DFT results

Q: What does HSE give for Rb3Na3As2 in R-3m?
A: The highest Gamma-point phonon wavenumber of the calculated cell is 275.3 cm^-1.

Task: estimate the DD-PBE0 result for KAsF6 in No. 148 (uniaxial strain ∥ [0001]: +1.5%).
Answer: calculated bandgap 12.42 eV